Computed values

crystal	system	method	remark	result
a-InGaZnO (In:Ga:Zn = 1:1:2)	O atom (bonded to 1 Ga and 2 Zn; 3.16 Å from the defect) at an O vacancy (charge +2; the missing O was bonded to 1 In, 1 Ga and 1 Zn; nearest metals In at 2.2 Å, Ga at 2.3 Å, Zn at 2.4 Å, Zn at 3.2 Å and Zn at 3.3 Å)	r2SCAN	such values missed their lab check; a learned potential made the glass	¹⁷O C_Q 5.75 MHz; quadrupolar asymmetry 0.58
a-In-Zn-O (cation ratio In:Zn = 5:1)	O atom (bonded to 4 In; 3.45 Å from the defect) at an O vacancy (charge +2; the missing O was bonded to 4 In; nearest metals In at 2.1 Å, In at 2.4 Å, In at 2.6 Å, In at 3.1 Å and In at 3.1 Å)	r2SCAN	such values missed their lab check; a learned potential made the glass	¹⁷O C_Q -2.97 MHz; quadrupolar asymmetry 0.72
amorphous Ga2O3	O atom (bonded to 3 Ga; 2.80 Å from the defect) at an O vacancy (charge +2; the missing O was bonded to 3 Ga; nearest metals Ga at 2.1 Å, Ga at 2.2 Å, Ga at 3.0 Å, Ga at 3.1 Å and Ga at 3.3 Å)	LAK on r2SCAN geometries	such values missed their lab check; a learned potential made the glass	¹⁷O C_Q 6.21 MHz
a-InGaZnO (In:Ga:Zn = 2:3:1)	O atom (neighbours Ga at 1.92 Å (which has 4 O), Ga at 1.95 Å (5 O), In at 2.19 Å (6 O), Zn at 2.39 Å (4 O); 2.42 Å from the defect) at interstitial H (charge -1; as H on metal; nearest metals Zn at 1.7 Å, Ga at 2.0 Å, In at 2.2 Å, In at 2.3 Å and Zn at 2.9 Å)	LAK on r2SCAN geometries	such values missed their lab check; a learned potential made the glass; usually not the lowest form at this charge	¹⁷O C_Q 4.42 MHz; quadrupolar asymmetry 0.66
a-InGaZnO (In:Ga:Zn = 1:4:1)	O atom (bonded to 1 Ga and 2 Zn; 3.79 Å from the defect) at interstitial H (charge -1; as a hydroxyl; nearest metals Zn at 2.4 Å, Ga at 2.5 Å, In at 2.6 Å, Zn at 2.7 Å and Zn at 2.7 Å)	r2SCAN	such values missed their lab check; a learned potential made the glass; it may ionize in a larger cell; metals trap two of the electrons, and in HSE06 such forms are almost never as stable as charge +1	¹⁷O C_Q 4.75 MHz; quadrupolar asymmetry 0.49
a-InGaZnO (In:Ga:Zn = 1:3:6)	O atom (bonded to 4 Zn; 3.41 Å from the defect) at an O vacancy (charge 0; the missing O was bonded to 1 Ga and 2 Zn; nearest metals Zn at 1.3 Å, Ga at 1.6 Å, Ga at 2.8 Å, Zn at 2.9 Å and Zn at 3.4 Å)	r2SCAN	such values missed their lab check; a learned potential made the glass	¹⁷O C_Q 3.04 MHz; quadrupolar asymmetry 0.88
a-In-Zn-O (cation ratio In:Zn = 1:5)	O atom (bonded to 1 In and 3 Zn; 2.86 Å from the defect) at interstitial H (charge -1; as a hydroxyl; nearest metals Zn at 2.3 Å, Zn at 2.3 Å, Zn at 2.5 Å, Zn at 2.5 Å and In at 2.6 Å)	r2SCAN	such values missed their lab check; a learned potential made the glass; it may ionize in a larger cell; metals trap two of the electrons, and in HSE06 such forms are almost never as stable as charge +1	¹⁷O C_Q 2.72 MHz; quadrupolar asymmetry 0.62
a-InGaZnO (In:Ga:Zn = 5:1:6)	O atom (bonded to 1 In, 1 Ga and 1 Zn; 2.70 Å from the defect) at an O vacancy holding one H (charge +1; as H on metal; the missing O was bonded to 4 Zn; nearest metals Zn at 1.9 Å, Zn at 1.9 Å, Zn at 1.9 Å, Zn at 2.2 Å and Ga at 3.4 Å)	HSE06 on r2SCAN geometries	such values missed their lab check; a learned potential made the glass	¹⁷O C_Q 4.17 MHz
amorphous In-Zn oxide (In:Zn = 1:2)	O atom (bonded to 3 In and 1 Zn; 2.78 Å from the defect) at an O vacancy (charge +2; the missing O was bonded to 5 Zn; nearest metals Zn at 2.0 Å, Zn at 2.1 Å, Zn at 2.1 Å, Zn at 2.5 Å and Zn at 2.5 Å)	r2SCAN	such values missed their lab check; a learned potential made the glass; includes a lasting rearrangement of the glass; the sign means little, as η is near 1	¹⁷O C_Q 2.28 MHz; quadrupolar asymmetry 0.93
amorphous In-Ga oxide (In:Ga = 1:2)	O atom (bonded to 2 In and 1 Ga; 2.90 Å from the defect) at interstitial H (charge +1; as a hydroxyl; nearest metals Ga at 2.2 Å, Ga at 2.4 Å, Ga at 2.5 Å, In at 2.9 Å and Ga at 3.3 Å)	LAK on r2SCAN geometries	such values missed their lab check; a learned potential made the glass	¹⁷O C_Q 5.57 MHz
amorphous In-Zn oxide (In:Zn = 1:1)	O atom (bonded to 2 In and 2 Zn at 1.94 to 2.17 Å), defect-free, quenched sample 6	HSE06 on r2SCAN geometries	such values missed their lab check; a learned potential made the glass	¹⁷O C_Q 3.38 MHz
a-Ga-Zn-O (cation ratio Ga:Zn = 2:1)	O atom (bonded to 3 Ga at 1.87 to 1.88 Å), quenched sample no. 3, free of defects	r2SCAN	such values missed their lab check; a learned potential made the glass	¹⁷O C_Q 5.17 MHz; quadrupolar asymmetry 0.16
a-Ga-Zn-O (cation ratio Ga:Zn = 5:1)	O atom (bonded to 3 Ga; 3.36 Å from the defect) at an O vacancy holding one H (charge -1; as H on metal; the missing O was bonded to 3 Ga; nearest metals Ga at 1.8 Å, Ga at 1.8 Å, Ga at 1.9 Å, Zn at 3.6 Å and Ga at 3.6 Å)	LAK on r2SCAN geometries	such values missed their lab check; a learned potential made the glass; metals trap two of the electrons	¹⁷O C_Q 5.29 MHz
a-Ga-Zn-O (cation ratio Ga:Zn = 1:1)	O atom (bonded to 3 Ga; 3.74 Å from the defect) at an O vacancy (charge +2; the missing O was bonded to 2 Ga and 2 Zn; nearest metals Ga at 1.8 Å, Ga at 2.0 Å, Zn at 2.1 Å, Zn at 2.6 Å and Zn at 3.4 Å)	LAK on r2SCAN geometries	such values missed their lab check; a learned potential made the glass	¹⁷O C_Q 4.43 MHz
amorphous In-Ga-Zn oxide (In:Ga:Zn = 3:1:1)	O atom (neighbours In at 2.02 Å (which has 5 O), In at 2.07 Å (5 O), In at 2.31 Å (5 O); 2.58 Å from the defect) at interstitial H (charge -1; as H on metal; nearest metals Zn at 1.6 Å, In at 2.3 Å, In at 2.6 Å, Zn at 3.7 Å and Ga at 3.7 Å)	LAK on r2SCAN geometries	such values missed their lab check; a learned potential made the glass; usually not the lowest form at this charge; includes a lasting rearrangement of the glass	¹⁷O C_Q 4.34 MHz; quadrupolar asymmetry 0.62
amorphous In-Ga oxide (In:Ga = 1:5)	O atom (bonded to 2 Ga at 1.79 Å), defect-free, quenched sample 3	r2SCAN	such values missed their lab check; a learned potential made the glass	¹⁷O C_Q 5.43 MHz; quadrupolar asymmetry 0.89
a-In-Ga-O (cation ratio In:Ga = 2:1)	O atom (bonded to 3 In and 1 Ga at 2.08 to 2.22 Å), quenched sample no. 6, free of defects	HSE06 on r2SCAN geometries	such values missed their lab check; a learned potential made the glass	¹⁷O C_Q 1.39 MHz
a-In-Zn-O (cation ratio In:Zn = 1:3)	O atom (bonded to 2 In and 2 Zn; 2.80 Å from the defect) at an O vacancy with one H 2.1 Å away (charge -1; as H on metal; the missing O was bonded to 2 In and 2 Zn; the metals nearest to the vacant site are Zn at 1.7 Å, In at 2.0 Å, Zn at 2.3 Å, In at 2.6 Å and Zn at 2.6 Å)	r2SCAN	such values missed their lab check; a learned potential made the glass; it may ionize in a larger cell; metals trap two of the electrons, and in HSE06 such forms are almost never as stable as charge +1	¹⁷O C_Q 4.28 MHz; quadrupolar asymmetry 0.44
a-InGaZnO (In:Ga:Zn = 2:1:3)	O atom (bonded to 3 In and 1 Zn; 3.89 Å from the defect) at interstitial H (charge -1; as a hydroxyl; nearest metals Zn at 2.2 Å, In at 2.4 Å, In at 2.6 Å, Zn at 2.7 Å and Zn at 2.8 Å)	HSE06 on r2SCAN geometries	such values missed their lab check; a learned potential made the glass; it may ionize in a larger cell; metals trap two of the electrons, and in HSE06 such forms are almost never as stable as charge +1	¹⁷O C_Q 2.38 MHz
a-InGaZnO$_{4}$ model prepared by cooling at 270 K/ps	O atom (bonded to 2 In and 1 Ga; 1.76 Å from the defect) at interstitial H (charge +1; as a hydroxyl; nearest metals Zn at 2.3 Å, Zn at 2.5 Å, Ga at 2.7 Å, Ga at 3.0 Å and In at 3.0 Å)	r2SCAN	such values missed their lab check; a learned potential made the glass	¹⁷O C_Q 4.10 MHz; quadrupolar asymmetry 0.65
a-InGaZnO (In:Ga:Zn = 3:2:1)	O atom (bonded to 2 In and 1 Ga at 1.86 to 2.20 Å), quenched sample no. 7, free of defects	r2SCAN	such values missed their lab check; a learned potential made the glass	¹⁷O C_Q -3.40 MHz; quadrupolar asymmetry 0.87
In$_{2}$O$_{3}$ with an amorphous structure	O atom (bonded to 4 In at 2.15 to 2.36 Å), quenched sample no. 5, free of defects	r2SCAN	such values missed their lab check; a learned potential made the glass	¹⁷O C_Q 1.14 MHz; quadrupolar asymmetry 0.76
a-In-Zn-O (cation ratio In:Zn = 2:1)	O atom (bonded to 4 In; 2.93 Å from the defect) at an O vacancy holding two H (charge +2; as one H on metal and a hydroxyl; the missing O was bonded to 4 In; nearest metals In at 1.9 Å, In at 2.4 Å, In at 2.5 Å, In at 2.9 Å and Zn at 3.5 Å)	HSE06 on r2SCAN geometries	such values missed their lab check; a learned potential made the glass	¹⁷O C_Q 2.67 MHz
amorphous In-Ga-Zn oxide (In:Ga:Zn = 10:1:1)	O atom (bonded to 3 In and 1 Zn; 2.63 Å from the defect) at an O vacancy holding two H (charge 0; as two H on metals; the missing O was bonded to 3 In and 1 Ga; nearest metals Ga at 1.8 Å, In at 2.3 Å, In at 2.4 Å, In at 2.5 Å and In at 3.6 Å)	r2SCAN	such values missed their lab check; a learned potential made the glass; includes a lasting rearrangement of the glass	¹⁷O C_Q 1.65 MHz; quadrupolar asymmetry 0.39